formula, method, result
O/Nb(110) system at an applied strain of -2%, the mean of r²SCAN and BEEF-vdW, adsorption energy of oxygen at a coverage of 1/4 ML -4.65 eV; differential O adsorption energy from 1/4 to 1/2 ML -4.45 eV; work function change at 1/4 ML -0.02 eV; perpendicular O vibrational frequency at 1/4 ML 473 cm⁻¹; energy change on swapping the surface and subsurface layers under oxygen 0.00 eV per atom
O/Pt(111) system at an applied strain of -2.5%, BEEF-vdW (Quantum ESPRESSO), adsorption energy of oxygen at a coverage of 1/4 ML -0.797 eV; differential O adsorption energy from 1/4 to 1/2 ML -0.136 eV; energy of adsorption of additional oxygen from 1/2 up to 1 monolayer coverage 0.951 eV; perpendicular O vibrational frequency at 1/4 ML 460 cm⁻¹
O/Ni(111) system at an applied strain of +3%, HSE06 (our DFT code), adsorption energy of oxygen at a coverage of 1/4 ML -2.53 eV; work function change at 1/4 ML 1.44 eV
oxygen on the (0001) face of magnesium, PET-MAD (a learned potential), adsorption energy of oxygen at a coverage of 1/4 ML -5.59 eV; differential O adsorption energy from 1/4 to 1/2 ML -5.83 eV; energy of adsorption of additional oxygen from 1/2 up to 1 monolayer coverage -5.87 eV; perpendicular O vibrational frequency at 1/4 ML 268 cm⁻¹